First-principles data

Calculations on the reaction Ru(dmbd)(CO)3* → Ru(CH3C(CH2)C(CH2)CH2)(CO)3* + H* on Ru(10-15) (dmbd: 2,3-dimethylbutadiene) with rev-vdW-DF2 (remark: this method missed its lab check; it probably has a faster way to split) yield an activation barrier from the adsorbed reactant of 0.42 eV and an energy of the transition state relative to the gas-phase reactant of -4.43 eV.
Calculations on the reaction MoCp(CO)2(NO)* → MoCp(CO)2* + NO* on Mo(110) precovered with 4.6 NH per nm² (slab cell with a surface area of 1.75 nm²) with r²SCAN+rVV10//rev-vdW-DF2 (remark: the same calculation in rev-vdW-DF2 missed its lab check on clean surfaces' barriers; an adsorbed state may be short-lived; the saddle has no imaginary mode on a rigid slab; a lower path, on which other bonds change too, may exist) yield an activation barrier from the adsorbed reactant of 0.82 eV.
Calculations on the dissociation of adsorbed AlF3 into adsorbed AlF2 and F on Rh(100) with r²SCAN+rVV10//rev-vdW-DF2 (remark: the same calculation in rev-vdW-DF2 missed its lab check) yield an activation barrier from the adsorbed reactant of 0.87 eV and an energy of the transition state relative to the gas-phase reactant of -0.85 eV.
With RPBE//rev-vdW-DF2, we obtain for the reaction acac* → CH3C(O)CHC(CH2)O* + H* on Ir(100) (acac: acetylacetonate) an activation barrier from the adsorbed reactant of 0.88 eV.